{"formula": "Zn4InGaO7", "sg": "P63/mmc", "case": "+1.2% biaxial strain in the (0001) plane", "xc": "GGA-PBEsol", "remark": "without LO-TO splitting", "top optical phonon [cm⁻¹]": 613}